DFT results

NbTiSiGe [Pmmm] | r2SCAN+rVV10 | N(E) within ~0.2 eV of E_F: 0.461 states/eV per atom
HfZrN2 [P-6m2] | DFT-PBEsol | N(E) within ~0.2 eV of E_F: 0.258 states/eV per atom
KP2 [Fd-3m] | DFT-PBE (remark: doubtful) | N(E) within ~0.2 eV of E_F: 0.826 states/eV per atom
Ba2Pd4PBi3 [P4mm] | vdW-DF-cx | N(E) within ~0.2 eV of E_F: 0.554 states/eV per atom
B2 LaIn | rev-vdW-DF2 | N(E) within ~0.2 eV of E_F: 0.602 states/eV per atom | mean Fermi speed: 3.391 10⁵ m/s
BiFeO3 [Pm-3m] | DFT-PBEsol | N(E) within ~0.2 eV of E_F: 0.522 states/eV per atom | spin polarization ratio near the Fermi energy: -62.43 % | largest on-site spin moment: 2.240 μB; vs measured: BiFeO3 (R3c): ordered moment = 3.75 μB (for Fe)
Cr3Si-type PtV3 | WC | N(E) within ~0.2 eV of E_F: 1.384 states/eV per atom
CoBr2 (cobalt(II) bromide), two-dimensional crystal | optB88-vdW (remark: not the ground state) | N(E) within ~0.2 eV of E_F: 1.188 states/eV per atom | spin polarization ratio near the Fermi energy: -29.20 % | largest on-site spin moment: 2.224 μB
AuCu3 [P-6m2] | AM05 | N(E) within ~0.2 eV of E_F: 0.316 states/eV per atom | mean Fermi speed: 10.29 10⁵ m/s
Ba2SbNbO6 [Pmm2] | DFT-PBE | N(E) within ~0.2 eV of E_F: 0.127 states/eV per atom
Ni2Si (dinickel silicide) [Fm-3m], on the lattice of Pd2Si | DFT-PBEsol | N(E) within ~0.2 eV of E_F: 0.837 states/eV per atom | mean Fermi speed: 3.951 10⁵ m/s | c11: 46.70 GPa | c12: 59.01 GPa | c44: 40.44 GPa | largest on-site spin moment: 0.000 μB
PtSi (platinum silicide) [Pm-3m] | DFT-PBE | N(E) within ~0.2 eV of E_F: 0.353 states/eV per atom | total energy with respect to the Pnma structure: 455.6 meV atom⁻¹
ZrNb2TiSi4 [Pmm2] | PBE+SOC (remark: doubtful: the k-mesh, or the interpolation on it, may be too coarse) | N(E) within ~0.2 eV of E_F: 0.481 states/eV per atom
TaNbCN [P-6m2], +2% biaxial strain in the (0001) plane, other dimensions held | DFT-PBE | N(E) within ~0.2 eV of E_F: 0.514 states/eV per atom
PtSnTe4 [P2/m] | DFT-PBEsol | N(E) within ~0.2 eV of E_F: 0.379 states/eV per atom
Sc2Pd3Al3 [P-4m2], +2.25% biaxial strain in the (001) plane | DFT (LDA) | N(E) within ~0.2 eV of E_F: 0.788 states/eV per atom